Calculated properties

Calculations on ordered Ge₀.₅Si₀.₅O₂ in Cmmm, #65 (+3% [010] uniaxial strain) with revPBE yield a calculated band gap of 2.90 eV.

Calculations on hafnium niobium nitride (Hf₅NbN₆) in P3̄m1, #164 (+1% (0001) biaxial strain, out-of-plane dimension fixed) with WC yield a calculated band gap of 0.00 eV.

Calculations on titanium dioxide in I4₁/amd, #141 (cell parameters taken from HfO₂) with GW (G0W0@PBE) yield a calculated band gap of 3.03 eV. Experimentally, unstrained TiO2 (phase not stated) has a band gap of 3.2 eV (pure).

Calculations on Zn2STe in R3m (+2.25% uniaxial strain along [0001], other dimensions held) with DFT (r2SCAN) yield a calculated band gap of 0.71 eV. In the lab, unstrained ZnS0.5Te0.5 (alloy) shows a band gap of 2.36 eV.

Calculations on intermetallic Y₂MnIrPb₂ in P4̄m2, #115 with DFT (PBEsol) yield a calculated band gap of 0.00 eV.

With HSE06+D3(BJ), we obtain for SiO2 in I41/amd a calculated band gap of 8.19 eV. As measured, SiO2 (amorphous, fused silica) has a band gap of 8.9 eV.

With HSE06+D3(BJ), we obtain for beta-tin nitride in P6₃/m, #176 a calculated band gap of 1.37 eV. Experiment gives Sn3N4 (γ, spinel, Fd-3m) a band gap of 1.6 eV (direct, approximate).

With DFT (PBE), we obtain for Mg2SiO4 in P-3m1 (-1.5% biaxial strain in the (10-10) plane) a calculated band gap of 4.94 eV. When unstrained Mg2SiO4 (forsterite, Pnma) is measured, the band gap is 8.4 eV (single crystal).

Calculations on copper bismuth chloride (CuBiCl₄) in C2/m, #12 with DFT (PBE) yield a calculated band gap of 0.67 eV.

With DFT (r2SCAN), we obtain for lanthanum bismuth aluminum oxide (LaBiAl₂O₆) in P3̄m1, #164 a calculated band gap of 2.63 eV.

With GW (G0W0@PBE), we obtain for Y2Ge2O5 in P-3m1 a calculated band gap of 1.04 eV.

Calculations on gallium arsenide in P6₃/mmc, #194 (P = 8 GPa) with DFT (PBEsol) yield a calculated band gap of 0.00 eV. When GaAs (phase not stated) at ambient pressure is measured, the band gap is 1.4 eV (n+ layer, rounded value).

Calculations on Ga3AlN4 in R-3m with hybrid DFT (HSE06) yield a calculated band gap of 2.66 eV. As measured, Al0.25Ga0.75N (alloy, amorphous) has an optical gap of 4.1 eV (film, from transmission cutoff near 300 nm, UV-visible transmission).

With DFT (PBE), we obtain for ordered W₀.₅Mo₀.₅O₂ in P2₁/c, #14 a calculated band gap of 0.00 eV.

Calculations on SnGe₂N₄ in Pm, #6 with HSE06@PBE yield a calculated band gap of 2.11 eV.

Calculations on gallium phosphide with GW (G0W0@PBE) yield a calculated band gap of 2.19 eV. As measured, it has a band gap of 2.25 eV (zincblende, indirect).

With DFT (r2SCAN), we obtain for strontium titanium tin oxide (Sr₂TiSnO₆) in Fm3̄m, #225 a calculated band gap of 3.61 eV.

Calculations on tantalum vanadium nitride (Ta₅VN₆) in P6̄, #174 (+1% [11̄00] uniaxial strain) with DFT (r2SCAN) yield a calculated band gap of 0.00 eV.

With hybrid DFT (HSE06), we obtain for HfGeO4 in R-3m a calculated band gap of 2.96 eV.

With HSE06@PBE, we obtain for K2TaNbO6 in P4mm (+1.5% uniaxial strain along [100], other dimensions held) a calculated band gap of 3.43 eV. Measurements on unstrained KTa0.5Nb0.5O3 (alloy) find a band gap of 3.6 eV.

With WC, we obtain for HfZr3O8 in P-4m2 a calculated band gap of 4.06 eV.

Calculations on rock-salt CsH in Fm-3m with GW (G0W0@PBE) yield a calculated band gap of 4.20 eV. In the lab, it shows a band gap of 4.4 eV (at zero pressure).

With HSE06@PBE, we obtain for 2H-zinc sulfide (+2.4% [112̄0] uniaxial strain) a calculated band gap of 3.37 eV. When unstrained ZnS (2H, P63mc) is measured, the band gap is 3.91 eV (2 K, gap at Gamma).

With DFT (PBE), we obtain for hafnium titanium niobium nitride (Hf₂Ti₂NbN₅) in R3m, #160 (+1% (0001) biaxial strain, out-of-plane dimension fixed) a calculated band gap of 0.00 eV.